At the r2SCAN+rVV10 level, rhenium incorporated on the cadmium sublattice in hexagonal cadmium monosulfide (remark: this charge state isn't settled) shows a nearest-neighbor Re-S distance (charge state 0) of 2.44 Å and a rhenium displacement from the lattice site in the 0 charge state of 0.04 Å.